Q: What does HSE06 hybrid DFT give for Ca2MgN2 [C2/m]?
A: The shortest center-to-vertex distance in the Ca coordination polyhedron is 2.324 angstrom and the longest Ca bond length in the first coordination shell is 3.029 angstrom.

Q: What does r2SCAN meta-GGA give for Ca2N2S [C2/c]?
A: The shortest center-to-vertex distance in the Ca coordination polyhedron is 2.350 angstrom and the longest Ca bond length in the first coordination shell is 2.896 angstrom.

Q: What does r2SCAN meta-GGA give for Ca6S5Se [C2/m]?
A: The shortest center-to-vertex distance in the Ca coordination polyhedron is 2.821 angstrom and the longest Ca bond length in the first coordination shell is 2.916 angstrom.